Simulation summary

Crystal & Symmetry & Functional & Remark & Result \\
\hline
Ti$_5$Co & Cmcm, orthorhombic & r2SCAN meta-GGA & - & avg. Bader charge (Ti) 0.45 e; avg. Bader charge (Co) -2.24 e \\
Y2Te & C2/m & r2SCAN+rVV10 & metallic, and in good metals electrons carry most of the heat & B/G 1.81; P-wave velocity V$_P$ 4.16 km/s; transverse acoustic velocity 2.34 km/s; Debye-averaged speed of sound 2.61 km/s; Debye temp. 252 K; theoretical minimum κ$_L$ 0.52 W/m·K \\
Ra$_2$PtH$_4$ & I4/mmm, tetragonal & HSE06 hybrid DFT & - & calculated band gap 2.5 eV \\
Pu$_2$Hf$_2$O$_5$S$_2$ & I4/mmm, tetragonal & r2SCAN meta-GGA & - & Hf–O nearest-neighbor distance 1.94 Å; Pu–O nearest-neighbor distance 2.55 Å; Pu–S nearest-neighbor distance 2.90 Å \\